Crystal & Space group & Theory & Result \\
\hline
BiNbReO6 & Pc & HSE06 & magnetic moment 0.0 μB/atom \\
Cr2Si & Immm & r²SCAN & density 6.09 g/cm³; cohesive energy 3.98 eV/atom; states at Fermi level 0.518 per eV per atom \\